Computed values

compound  symmetry  case  theory  remark  calculated minimum direct band gap [eV]
YInGe2O7  C2  +1% biaxial strain in the (001) plane  r²SCAN  -  3.563
CsCuC2  P4/mmm  -  GW (G₀W₀@HSE06)  -  3.720
GaCuBr4  I-4  with the lattice vectors of CuAlBr4  r²SCAN  -  2.133
barium orthosilicate (Ba2SiO4)  Fddd  -  HSE06  -  5.769
TiW2S5Te  Cm  -  LDA  doubtful: the gap is so narrow that the bands may be crossed or inverted  0.325
Al4In3P4As3  R3m  -  PBEsol  -  0.875
B6P2AsSb3  P3m1  -  r²SCAN  -  0.869
AlGaS3  R3c  -  revM06  -  4.349
ordered Hg0.5Zn0.5Se  Pmn21  -  HISS  -  1.210
K3TeO3F3  R3  -  r²SCAN+D4  -  3.590
ordered In0.2Ga0.8P  R3m  uniaxially strained by +2% along [0001]  HISS  -  2.273
SrP  P-62m  -  r²SCAN  -  1.407